{"formula": "CoO* → Co* + O* on Co(0001)", "xc": "rev-vdW-DF2", "remark": "the saddle has no imaginary mode on a rigid slab", "Co–O distance in the transition state, breaking bond [Å]": 2.39, "net atomic Bader charges summed over the adsorbate in the transition state [e]": -0.73, "change in forward activation energy on including zero-point energy [eV]": 0.00}
{"formula": "reaction Co(acac)2* → Co(acac)* + acac* on Si-terminated CoSi2(111)", "case": "acac: acetylacetonate", "xc": "rev-vdW-DF2", "remark": "DFT didn't follow the whole path", "Co–O distance in the transition state, breaking bond [Å]": 2.22, "absolute value of the transition-state imaginary frequency, frozen slab [cm⁻¹]": 122, "net atomic Bader charges summed over the adsorbate in the transition state [e]": -2.15, "change in forward activation energy on including zero-point energy [eV]": -0.06}
{"formula": "the reaction Co(CH3C(O)CHC(CH2)O)(acac)* → Co(acac)* + CH3C(O)CHC(CH2)O* on Co/Si-terminated CoSi(100)", "case": "acac: acetylacetonate", "xc": "rev-vdW-DF2", "remark": "DFT didn't follow the whole path", "Co–O distance in the transition state, breaking bond [Å]": 2.05, "absolute value of the transition-state imaginary frequency, frozen slab [cm⁻¹]": 136, "net atomic Bader charges summed over the adsorbate in the transition state [e]": -1.48, "change in forward activation energy on including zero-point energy [eV]": -0.07}